First-principles data

r2SCAN predicts that monoclinic zirconium tantalum nitride (Zr4Ta4N11) in C2/m has a formation energy of -1.42 eV per atom.
r2SCAN predicts that orthorhombic lanthanum copper titanium oxide (LaCu6Ti8O24) in Pmmm has a formation energy of -2.52 eV per atom.
r2SCAN+rVV10 predicts that orthorhombic lithium gallium selenide (LiGaSe2) in Pmc21 has a formation energy of -1.03 eV per atom.
r2SCAN gives Hg2CdZnS4 in P2 a formation energy of -0.54 eV per atom.
r2SCAN+rVV10 predicts that Zn2InAsTe2 in P3m1 has a formation energy of -0.47 eV per atom.
r2SCAN+U+rVV10 gives rhombohedral copper cobalt oxide (Cu5Co6O12) in R3m a formation energy of -1.01 eV per atom.
HSEsol predicts that CuMg2W4SbO16 in P2/c has a formation energy of -2.12 eV per atom.
r2SCAN+rVV10 gives monoclinic Ac4Mg3Ir2 intermetallic in P2/m a formation energy of -0.36 eV per atom.
r2SCAN gives hexagonal CsTa16C8P4O2Se6 in P-6m2 a formation energy of -1.04 eV per atom.
PBEsol predicts that cubic sodium copper sulfide (NaCuS) in P213 has a formation energy of -0.63 eV per atom.
r2SCAN gives monoclinic barium niobium fluoride (BaNbF6) in C2/m a formation energy of -3.66 eV per atom.
r2SCAN gives hexagonal barium zinc germanide (BaZnGe) in P63/mmc a formation energy of -0.60 eV per atom.